| Formula | Space group | System | Method | Remark | Result |
|---|---|---|---|---|---|
| rutile TiO2 supercell (8 formula units) with 1 Nd substituting for Ti and 1 F for O | - | lowest arrangement found, stress-free, space group P1, the ideal rutile cell's axes a ≤ b | GGA-PBEsol | not checked against measurements; the rutile cell is partly reconstructed; undoped rutile TiO2 comes out much too soft; includes local shifts around the defects | mean polar displacement Δ_Ti along a 0.035 angstrom; average polar displacement of Ti along b 0.037 angstrom; mean Ti polar displacement along the c axis 0.002 angstrom |
| gas-phase dissociation Zn(OSiMe3) → Zn + OSiMe3 | - | - | B2GP-PLYP-D3(BJ)//ωB97X-D3(BJ) | not checked against measurements | bond strength (BDE, 0 K) 2.11 eV |
| gaseous WOF⁻ | - | triplet, anion of: fluorooxotungsten | ωB97X-D3(BJ) | a ground state's spin is unsure | internuclear separation R(W–O) 1.728 angstrom; internuclear separation R(W–F) 1.953 angstrom; F-W-O bond angle 164 degrees |
| HCHO adsorbed on bare Mo(110) | - | coverage 0.89 per nm², intact | r2SCAN+rVV10 | - | Bader charge on the adsorbate (net, positive for electron loss) -1.04 e; adsorption-induced work function change -0.19 eV |
| gas-phase ion-pair formation e⁻ + ZnEt(OtBu) → ZnEt⁻ + OtBu⁺ (rearranged) + e⁻ | - | - | r2SCAN-D4//ωB97X-D3(BJ) | not checked against measurements | reaction threshold energy from thermochemistry at 0 K 8.87 eV |
| Gd,Ti-codoped polar orthorhombic (Pca2_1) Hf0.5Zr0.5O2 with Gd on 12.5% and Ti on 6.25% of the cation sites and compensating vacancies on 3.12% of the O sites | - | stress-free, one quasi-random Hf13Zr13Gd4Ti2O62 cell, lowest unconstrained path found for polarization reversal in 32 formula units | r2SCAN+rVV10 | not checked against measurements; the polar phase is strongly distorted | polarization reversal barrier 62.4 meV per formula unit |
| O migration at Cu(111) (toward the bulk) | - | 2.0 O atoms/nm², from its most stable site on the surface to that up to 2.15 Å deep | r2SCAN+rVV10 + harmonic transition-state theory on rescaled rev-vdW-DF2 geometries and vibrations | - | common logarithm of the first-order rate constant (s⁻¹) at 200 °C -4.8; common logarithm of the first-order rate constant (s⁻¹) at 300 °C -1.7; common logarithm of the first-order rate constant (s⁻¹) at 400 °C 0.4 |
| amorphous InGaZnO4 of low density (5.53 g/cm³) | - | Zn atom (bonded to 4 O; 3.84 Å from the defect) at interstitial H (charge -1; as H on metal; nearest metals Ga at 1.7 Å, Zn at 1.8 Å, Zn at 2.1 Å, Zn at 3.3 Å and Ga at 3.7 Å) | r2SCAN meta-GGA | not checked against measurements; a learned potential made the glass; usually not the lowest form at this charge; includes a lasting rearrangement of the glass; without the cell's charged background, about 0.2 eV higher per unit of positive charge; with the core hole its sign may differ | initial-state Zn 1s core-level binding energy shift relative to the Zn average in the defect-free film 0.06 eV; initial-state zinc 1s core-electron binding energy minus that of the same atom without the defect -0.12 eV |
| ZrO2 (polar orthorhombic Pca2₁) doped with Tm on 18.8% of the cation sublattice and charge-balanced by vacancies on 4.69% of O sites | - | stress-free, one quasi-random Zr26Tm6O61 cell, single domain, axis 1 the long one and 3 along the polarization as counted from fluorite | r2SCAN meta-GGA | not checked against measurements; the polar phase is strongly distorted | C11 303 GPa; C22 385 GPa; C33 365 GPa; C23 127 GPa; C13 82 GPa; C12 121 GPa |
| SiH2(NHtBu)2 adsorbed on Si(111), with one CH3 on each top Si atom | - | coverage 0.65 per nm², intact | HSE06-D3//r2SCAN+rVV10 | not checked against measurements | electronic adsorption energy ΔE_ads, exothermic negative -0.53 eV |
| gas-phase reaction SiI3N(C(CH3)(NCH3))(CH3) → CH3NC(CH3)NCH2 + SiHI3 | - | - | optB88-vdW//PBE0-D3(BJ) | the same calculation in ωB97M-V missed its lab check on main-group barriers | ΔH‡ at 298 K for one step 203.9 kJ/mol |
| Ni2ZnGe | Fm-3m | averaged over orientations, single crystal with fully diffuse surfaces | PBEsol + a Boltzmann size-effect model | not checked against measurements; its bulk resistivity comes from a calculation that missed its lab check | line resistivity at 295 K (5 nm CD, aspect ratio 1) 32.0 micro-ohm cm; line resistivity at 295 K (10 nm CD, aspect ratio 1) 24.3 micro-ohm cm; line resistivity at 295 K (20 nm CD, aspect ratio 1) 20.3 micro-ohm cm; line resistivity at 295 K (50 nm CD, aspect ratio 1) 18.0 micro-ohm cm |